DFT results

formula  case  theory  remark  molecular adsorption energy (negative if bound) [eV]
methylated amorphous SiO2 with 2.8 × 10¹⁴ Si-CH3/cm² and 1.4 × 10¹⁴ OH/cm² (SiOCH model)  bis(diethylamino)silane adsorbed on a full inhibitor layer of (dimethylamino)trimethylsilane (bound by SiMe3(NMe2) + H* → SiC3H9* + C2H7N; 0.7 per nm²), in-plane cell area 1.45 nm²  optB88-vdW//r²SCAN+rVV10  not checked against measurements; one patch of a glass that a learned potential made; the slab may have a lower form  -1.07
bare Ru(0001)  MoCl5 adsorbed on a full inhibitor layer of aniline (bound by aniline → C6H6N* + ½ H2; 1.9 per nm²), less one molecule per cell,, 1.57 nm² cell  rev-vdW-DF2//r²SCAN+rVV10  not checked against measurements  -5.45
a-Si3N4 with 4.3 NH2/nm² and 4.3 NH/nm²  Mo(CO)6 adsorbed on a full inhibitor layer of acetylacetone (enol) (bound by Hacac + NH2* → C5H7O2* + NH3; 3.4 per nm²), in-plane cell area 1.16 nm²  rev-vdW-DF2//r²SCAN+rVV10  not checked against measurements; one patch of a glass that a learned potential made; the slab has a lower form  -0.42
TiN(111), with a full layer of O in the places of the next N, and H on one O in three  WF6 adsorbed, 0.93 nm² cell  r²SCAN+rVV10  not checked against measurements; crowded by its periodic images; the adsorbed molecule is an ion  -0.97
clean molybdenum (110) surface  HfCl4 adsorbed on a full inhibitor layer of acetylacetone (enol) (bound by Hacac → C5H7O2* + ½ H2; 3.3 per nm²), less one molecule per cell,, in-plane cell area 1.54 nm²  optB88-vdW//r²SCAN+rVV10  not checked against measurements  -1.42
clean copper (111) surface  H2O adsorbed on a full inhibitor layer of 3-hexyne (bound by hexyne → C6H9* + ½ H2; 2.7 per nm²), in-plane cell area 1.48 nm²  RPBE//r²SCAN+rVV10  r2SCAN+rVV10 missed its lab check on layers' densities and losses  0.18
clean tungsten (110) surface  tricarbonyl(trimethylenemethane)ruthenium adsorbed on a full inhibitor layer of pyridine (bound by pyridine → C5H4N* + ½ H2; 4.7 per nm²), less one molecule per cell,, in-plane cell area 1.48 nm²  r²SCAN+rVV10  not checked against measurements  -0.84
a-TiO2 (4.1 OH/nm²)  MoO2Cl2 adsorbed on a full inhibitor layer of ethanol (bound by EtOH + OH* → C2H5O* + H2O; 4.1 per nm²), in-plane cell area 1.46 nm²  ωB97M-V//r²SCAN+rVV10  not checked against measurements; one patch of a glass that a learned potential made  -1.00